Simulation summary

Crystal; Space group; Theory; Result; lab value
CsInSe2; C2/c, #15; r²SCAN+rVV10; "density 4.63 g/cm³; energy above competing phases 53 meV/atom; cohesive energy 3.31 eV/atom"; -
TiRuTe; F-43m; r²SCAN+rVV10; "density 8.15 g/cm³; energy above competing phases 42 meV/atom; cohesive energy 5.39 eV/atom"; -
YGa2Al; P-3m1, #164; r²SCAN; "density 5.53 g/cm³; energy above competing phases 78 meV/atom; cohesive energy 3.85 eV/atom; states at Fermi level 0.42 per eV per atom"; -
Li2MgSnS4; Pc; r²SCAN+rVV10; "density 2.69 g/cm³; energy above competing phases 5 meV/atom; cohesive energy 3.82 eV/atom"; -
MgIn10Se10S6; P2/m; r²SCAN+rVV10; "density 5.31 g/cm³; energy above competing phases 26 meV/atom; cohesive energy 3.48 eV/atom"; -
Gd3InO6; R-3, #148; r²SCAN; "density 7.53 g/cm³; energy above competing phases 8 meV/atom; cohesive energy 6.39 eV/atom"; -
ScHfRe3Al; P6_3mc, #186; r²SCAN; "density 13.23 g/cm³; energy above competing phases -5 meV/atom; cohesive energy 6.60 eV/atom; states at Fermi level 0.45 per eV per atom"; -
LiNiSn; P6_3/mmc, #194; r²SCAN; "density 6.74 g/cm³; energy above competing phases 24 meV/atom; cohesive energy 3.46 eV/atom; states at Fermi level 0.36 per eV per atom"; -
MgO2; Pnnm, #58; r²SCAN+rVV10; "density 3.28 g/cm³; energy above competing phases 138 meV/atom; cohesive energy 4.41 eV/atom"; MgO2 (Pa-3): density 3.3 g/cm³, cohesive energy 303.6 kcal/mol, or 4.388 eV per atom (single crystal, atomization enthalpy at 298.15 K)
BaIrGeO; P4/nmm, #129; r²SCAN+rVV10; "density 9.22 g/cm³; energy above competing phases 5 meV/atom; cohesive energy 5.79 eV/atom; states at Fermi level 0.15 per eV per atom"; -
Ca3V12O29(BO3); P1; HSE; "density 3.20 g/cm³; energy above competing phases 36 meV/atom"; -
BaLa2GeS2; P-3m1, #164; r²SCAN+rVV10; "density 5.16 g/cm³; cohesive energy 5.43 eV/atom; states at Fermi level 0.173 per eV per atom"; -
HfAl2; Fd-3m, #227; r²SCAN; "density 7.55 g/cm³; energy above competing phases -48 meV/atom; cohesive energy 5.06 eV/atom; states at Fermi level 0.22 per eV per atom"; HfAl2 (P63/mmc): density 7.532 g/cm³ (X-ray)
MoHg6As7P7; R3, #146; r²SCAN+rVV10; "density 6.77 g/cm³; energy above competing phases 255 meV/atom; cohesive energy 2.54 eV/atom"; -
Zr6Sn2C; Fm-3m; GGA-PBEsol; "density 7.40 g/cm³; energy above competing phases 75 meV/atom; states at Fermi level 0.46 per eV per atom"; -
BaAl2O(BO3)2; P2_1/m, #11; r²SCAN; "density 3.49 g/cm³; cohesive energy 6.48 eV/atom"; -